Computed values

vdW-DF-cx run on NbSe2F2 [#12] finished: calculated smallest direct bandgap minus fundamental bandgap of an isolated layer = 0.08 eV, monolayer ionization potential = 5.17 eV, ΔE_vac across an isolated layer = 0.00 eV, calculated bandgap difference ΔE_g (isolated layer minus bulk crystal) = 0.39 eV, net magnetic moment per unit area of a freestanding monolayer = 0 μB per nm²
r²SCAN+rVV10 run on Na2TeI6 [#148] finished: calculated smallest direct bandgap minus fundamental bandgap of an isolated layer = 0.02 eV, monolayer ionization potential = 6.87 eV, ΔE_vac across an isolated layer = 0.00 eV, calculated bandgap difference ΔE_g (isolated layer minus bulk crystal) = 0.37 eV, net magnetic moment per unit area of a freestanding monolayer = 0 μB per nm²